Calculated properties

Crystal & Space group & System & Method & Result \\
\hline
NaNCO & R3m & (11-20) surface, 3.5 Å film & LDA & electron affinity 1.90 eV \\
Si3Ge2C3 & Fmm2 & - & LDA & energy of mixing from Si3Ge and GeC3 in the P-4m2 structure -108.7 meV/atom \\